Calculated properties

formula; space group; system; method; result
MgB2C2; Pnnm; (0 0 1) slab, t_film = 5.5 Å; GGA-PBEsol; ionization potential 5.1 eV
Ca3TaO6; R-3; -; GGA-PBEsol; near-Fermi-level density of states (DOS, window half-width ≈ 0.4 eV) 0.967 states/eV per atom